Computed values

When hcp Ag (P63/mmc) is calculated with PET-OMAD-S (machine-learned potential), the compression modulus is 115 GPa. Experimentally, Ag (Fm-3m) has a bulk modulus of 105 GPa.

We ran DFT-r2SCAN on YAu intermetallic (Pm-3m, cubic) (at the lattice parameters of YCu) and found that its compression modulus is 147 GPa.

When Ti2MoCN2 (I4mm) is calculated with PET-OMat-S (machine-learned potential), the compression modulus is 274 GPa.

We ran DFT-PBEsol on strontium tin silicide (SrSn<sub>2</sub>Si<sub>2</sub>) (P-3m1, trigonal) and found that its compression modulus is 45 GPa.

When CoPtAgAl3 (P4mm) is calculated with PET-OMat-S (machine-learned potential), the compression modulus is 133 GPa.

We ran GFN1-xTB (tight binding) on B3N2P (I-4m2) and found that its compression modulus is 277 GPa.

We ran DFT-PBEsol on ruthenium ditelluride (Pa-3, cubic) and found that its compression modulus is 131 GPa.

When scandium gallium aluminum nitride (ScGaAl<sub>2</sub>N<sub>4</sub>) (I-4, tetragonal) is calculated with DFT-PBEsol, the compression modulus is 181 GPa.

We ran DFT-PBEsol on AgAl<sub>3</sub> intermetallic (I4/mmm, tetragonal) and found that its compression modulus is 92 GPa.

We ran DFT-PBEsol on CdBeSSe (P3m1) and found that its compression modulus is 66 GPa.

When fcc technetium is calculated with DFT (LDA), the compression modulus is 348 GPa. As measured, Tc (P63/mmc) has a bulk modulus of 281 GPa.

When GaAl<sub>2</sub>P<sub>2</sub>As (I-4m2, tetragonal) is calculated with DFT-PBEsol, the compression modulus is 81 GPa.

We ran PET-OMAD-S (machine-learned potential) on ZrHfSi<sub>2</sub>O<sub>8</sub> (I-4m2, tetragonal) and found that its compression modulus is 218 GPa.

When magnesium silver gold antimonide (Mg<sub>4</sub>AgAu<sub>3</sub>Sb<sub>4</sub>) (P-43m, cubic) is calculated with DFT-PBEsol, the compression modulus is 76 GPa.

We ran EAM (force field) on Ti<sub>2</sub>CuAl intermetallic (P3m1, trigonal) and found that its compression modulus is 88 GPa.

When L10 PtPd (P4/mmm, tetragonal) is calculated with PET-OMAD-S (machine-learned potential), the compression modulus is 238 GPa.

We ran PET-OMAD-S (machine-learned potential) on Cd<sub>4</sub>Te<sub>3</sub>S (Cm, monoclinic) and found that its compression modulus is 43 GPa.

We ran DFT-PBEsol on tantalum indium carbide (Ta<sub>3</sub>InC) (Pm-3m, cubic) and found that its compression modulus is 214 GPa.

When Na5Li3Te4 (P-43m) is calculated with DFT (LDA), the compression modulus is 25 GPa.

We ran DFT-PBE on Pt (Fm-3m) and found that its compression modulus is 250 GPa. Experiment gives it a bulk modulus of 277 GPa (298 K).

When strontium calcium sulfide (Sr<sub>3</sub>CaS<sub>4</sub>) (Pm-3m, cubic) is calculated with DFT-PBE, the compression modulus is 51 GPa.

We ran PET-OMAD-S (machine-learned potential) on indium monotelluride-II and found that its compression modulus is 45 GPa. When InTe (Fm-3m) is measured, the bulk modulus is 69.7 GPa (6-coordinate).

When purple plague (AuAl<sub>2</sub>) (Fm-3m, cubic) is calculated with DFT-PBEsol, the compression modulus is 116 GPa.

When sodium indate (R-3m, rhombohedral) (uniaxial strain ∥ [0001]: -0.75%) is calculated with DFT-PBEsol, the compression modulus is 102 GPa.